First-principles data

Mo3Si [Pm-3n], free-standing 0.74 nm thick (111) film, 11 atomic layers, both faces Si-terminated, 300 K, current along [1-21]; RPBE on rescaled r2SCAN geometries (remark: not checked against measurements); ballistic conductance per width (Fermi level shifted by -0.2 eV): 3.72 G₀/nm; ballistic conductance per width (Fermi level shifted by -0.1 eV): 3.25 G₀/nm; ballistic conductance per width (Fermi level shifted by +0.1 eV): 1.88 G₀/nm; ballistic conductance per width (Fermi level shifted by +0.2 eV): 1.97 G₀/nm
tetragonal tantalum monoarsenide [#109], free-standing (001) slab, 0.59 nm thick,, 4 atomic planes, different top and bottom terminations (top: Ta), ordered array of 8.4 N adatoms per nm² on the upper surface, at 300 K, current flow in the better-conducting in-plane ⟨100⟩ direction; PBEsol + non-self-consistent spin-orbit coupling on rescaled r2SCAN geometries (remark: not checked against measurements); ballistic conductance per width (Fermi level shifted by -0.2 eV): 5.88 G₀/nm; ballistic conductance per width (Fermi level shifted by -0.1 eV): 6.22 G₀/nm; ballistic conductance per width (Fermi level shifted by +0.1 eV): 4.90 G₀/nm; ballistic conductance per width (Fermi level shifted by +0.2 eV): 4.04 G₀/nm
Pd2Al3 [P-3m1], free-standing 0.84 nm thick (11-20) film, 4 atomic layers, 300 K, current along [0001]; r²SCAN (remark: not checked against measurements); ballistic conductance per width: 6.46 G₀/nm; ballistic conductance per cross-sectional area: 0.593 ×10¹⁵ S/m²; ratio to the bulk's ballistic conductance per area: 1.37; ratio to the bulk's conductivity (at the same constant relaxation time): 1.11
tetragonal titanium trialuminide [#139], free-standing (112) slab, 0.91 nm thick,, D0_22, 4 atomic layers thick, T = 300 K, transport along [111̄]; RPBE on rescaled r2SCAN geometries (remark: not checked against measurements; functionals differ widely on its moments); ballistic conductance per width: 5.21 G₀/nm; ballistic conductance per cross-sectional area: 0.436 ×10¹⁵ S/m²; ratio to the bulk's ballistic conductance per area: 0.867; ratio to the bulk's conductivity (at the same constant relaxation time): 0.563
cubic gold dialuminide [#225], free-standing (110) slab, 0.42 nm thick,, 2 atomic layers thick, [001] transport direction, T = 300 K; PBEsol + non-self-consistent spin-orbit coupling on rescaled r2SCAN geometries (remark: not checked against measurements); ballistic conductance per width: 3.46 G₀/nm; ballistic conductance per cross-sectional area: 0.632 ×10¹⁵ S/m²; ratio to the bulk's ballistic conductance per area: 0.956; ratio to the bulk's conductivity (at the same constant relaxation time): 0.720
Pt2Si [I4/mmm], free-standing 0.4 nm thick (001) film, 3 atomic layers, both faces Si-terminated, 300 K, current along [110]; RPBE on rescaled r2SCAN geometries (remark: not checked against measurements); ballistic conductance per width: 1.52 G₀/nm; ballistic conductance per cross-sectional area: 0.293 ×10¹⁵ S/m²; ratio to the bulk's ballistic conductance per area: 0.549; ratio to the bulk's conductivity (at the same constant relaxation time): 0.479
Al3Hf [I4/mmm], free-standing 1.88 nm thick (112) film, D022 structure, 8 atomic layers, 300 K, current along [1-10]; RPBE on rescaled r2SCAN geometries (remark: not checked against measurements); ballistic conductance per width: 7.54 G₀/nm; ballistic conductance per cross-sectional area: 0.307 ×10¹⁵ S/m²; ratio to the bulk's ballistic conductance per area: 0.675; ratio to the bulk's conductivity (at the same constant relaxation time): 0.375
hexagonal cobalt metal [#194], free-standing (0001) slab, 0.79 nm thick,, 4 atomic layers thick, top surface covered by an ordered oxygen overlayer at 9.6 atoms nm⁻², T = 300 K, current ∥ [112̄0]; RPBE on rescaled PBEsol geometries (remark: not checked against measurements); ballistic conductance per width: 8.32 G₀/nm; ballistic conductance per cross-sectional area: 0.794 ×10¹⁵ S/m²; ratio to the bulk's ballistic conductance per area: 0.745; ratio to the bulk's conductivity (at the same constant relaxation time): 0.519; share of the ballistic conductance in the majority spin channel: 33 %
orthorhombic titanium disilicide [#63], free-standing (110) slab, 1.82 nm thick,, atomic layers: 32, termination: Si on both faces, as-cut spacing to next Si layer: 0.40 Å, temperature: 300 K, transport direction: [001]; PBEsol on rescaled r2SCAN geometries (remark: not checked against measurements); ballistic conductance per width (Fermi level shifted by -0.2 eV): 5.31 G₀/nm; ballistic conductance per width (Fermi level shifted by -0.1 eV): 5.44 G₀/nm; ballistic conductance per width (Fermi level shifted by +0.1 eV): 6.99 G₀/nm; ballistic conductance per width (Fermi level shifted by +0.2 eV): 6.91 G₀/nm
tetragonal copper dialuminide [#140], free-standing (101) slab, 1.12 nm thick,, atomic layers: 18, termination: Al on Cu (both surfaces), as-cut outer layer spacing: 0.34 Å, adsorbate: Cl (ordered, top surface), coverage: 4.3 atoms/nm², temperature: 300 K, current direction: [010]; PBEsol on rescaled r2SCAN geometries (remark: not checked against measurements); ballistic conductance per width (Fermi level shifted by -0.2 eV): 8.79 G₀/nm; ballistic conductance per width (Fermi level shifted by -0.1 eV): 7.88 G₀/nm; ballistic conductance per width (Fermi level shifted by +0.1 eV): 7.40 G₀/nm; ballistic conductance per width (Fermi level shifted by +0.2 eV): 7.41 G₀/nm
NbP [I41md], free-standing 0.67 nm thick (100) film, 4 atomic layers, with 2.6 F atoms/nm² adsorbed in an ordered layer on the top face, 300 K, current along [001]; PBEsol on rescaled r2SCAN geometries (remark: not checked against measurements); ballistic conductance per width (Fermi level shifted by -0.2 eV): 1.18 G₀/nm; ballistic conductance per width (Fermi level shifted by -0.1 eV): 1.80 G₀/nm; ballistic conductance per width (Fermi level shifted by +0.1 eV): 2.13 G₀/nm; ballistic conductance per width (Fermi level shifted by +0.2 eV): 1.78 G₀/nm
cubic triniobium aluminide [#223], free-standing (100) slab, 0.72 nm thick,, 5 atomic planes, top and bottom surfaces both Al/Nb-terminated, 300 K, in-plane transport along the more conductive <100> direction; PBEsol on rescaled r2SCAN geometries (remark: not checked against measurements; functionals differ widely on its moments); ballistic conductance per width: 5.79 G₀/nm; ballistic conductance per cross-sectional area: 0.632 ×10¹⁵ S/m²; ratio to the bulk's ballistic conductance per area: 0.654; ratio to the bulk's conductivity (at the same constant relaxation time): 0.690